First-principles data

When hexagonal GaPtMn (0001) [No. 194] (outermost layer PtGa, subsurface Mn) is calculated with r2SCAN, the work function is 4.82 eV.

We ran r2SCAN on Magnéli phase V5O9 (010) (outermost layer V, subsurface O and, on the other side, outermost layer O, subsurface 2 O) and found that its mean surface energy is 1.27 J/m² and its mean tensile surface stress averaged over directions is 0.1 N/m.

When Cu6LaCa2 (10-10) [No. 191] (outermost layer CaCu2, subsurface LaCu2) is calculated with r2SCAN, the outer atoms move out from slab middle (Ca) is -0.16 Å and the outer atoms move out from slab middle (Cu) is -0.07 Å.

When Ta2Tl4S11 (001) [No. 2] (outermost layer Tl, subsurface S) is calculated with r²SCAN+rVV10, the outer atoms move out from slab middle (Tl) is -0.18 Å.

When C on O's site in α-ZnP2O6 [C2/c] (site 8f at 0.15 0.26 0.19) is calculated with r²SCAN with HSE06 band edges, the unpaired electrons (charge +4) is 0.00, the unpaired electrons (charge +2) is 0.00, the unpaired electrons (charge +1) is 1, the unpaired electrons (charge 0) is 0.00, the unpaired electrons (charge -1) is 1 and the unpaired electrons (charge -2) is 0.00.

We ran r²SCAN+U on NiFeO5P [No. 62] and found that its calculated least direct gap is 2.50 eV.

We ran r2SCAN on C on O's site next to Fe on Ga's site in beta-Ga2O3 [C2/m] and found that its binding energy (positive if they attract) (C_O(+3) + Fe_Ga(0) → C_O–Fe_Ga(+3)) is 0.42 eV, its binding energy (positive if they attract) (C_O(+1) + Fe_Ga(0) → C_O–Fe_Ga(+1)) is 0.87 eV, its binding energy (positive if they attract) (C_O(0) + Fe_Ga(0) → C_O–Fe_Ga(0)) is 0.43 eV, its binding energy (positive if they attract) (C_O(-1) + Fe_Ga(0) → C_O–Fe_Ga(-1)) is 0.32 eV and its binding energy (positive if they attract) (C_O(-1) + Fe_Ga(-1) → C_O–Fe_Ga(-2)) is 0.04 eV.

We ran HSE06 on La2Si3O9 (001) [No. 12] (outermost layer a half layer of O, subsurface 2 O and Si, from the bulk band edges) and found that its ionization potential is 7.77 eV.

We ran r²SCAN+rVV10 on the (2-1-15) surface of InGeS3 [P-31m] (ending in Ge0.5S1.5 (out of InGeS3) over InGe0.5S1.5 (out of InGeS3) and InGeS3) and found that its outer atoms move out from slab middle (Ge) is -1.01 Å.

We ran r2SCAN on InMgY (11-21) [No. 189] (outermost layer MgIn, subsurface Y) and found that its work function is 3.77 eV.

When Mg3Yb4H14 (20-21) [No. 189] (outermost layer 2 H (out of 5 H), subsurface H, from the bulk band edges) is calculated with r2SCAN, the electron affinity is 2.29 eV.

When Zn3B2O6 (110) [No. 2] (outermost layer ZnO, subsurface Zn2O3) is calculated with r2SCAN, the filled surface states above valence top is 0.56 eV and the tensile surface stress averaged over directions is 0.0 N/m.

We ran r²SCAN with HSE06 band edges on a Sm_Ga center in Ga3O7P [No. 160] (remark: further charges may be stable) and found that its unpaired electrons outside 4f shells (charge +2) is 0.00, its unpaired electrons outside 4f shells (charge +1) is 1 and its unpaired electrons outside 4f shells (charge 0) is 0.00.

When PbS (011) [No. 62] (outermost layer Pb, subsurface S, from the bulk band edges) is calculated with r²SCAN+rVV10, the electron affinity is 3.39 eV. As measured, PbS (Fm-3m) has an electron affinity of 4.6 eV (300 K).

We ran r2SCAN on WCuBa2O6 (101) [No. 139] (outermost layer a half layer of Cu, subsurface BaO2, from the bulk band edges) and found that its electron affinity is 3.20 eV.

We ran r²SCAN with HSE06 band edges on a V_O center in InN3O9 [No. 9] (site 4a at 0.52 0.47 0.71, in equilibrium with the phases into which the crystal would decompose) (remark: further charges may be stable) and found that its formation energy with Fermi level at valence band top (charge +1) is -0.09 eV and its formation energy with Fermi level at valence band top (charge 0) is 0.92 eV.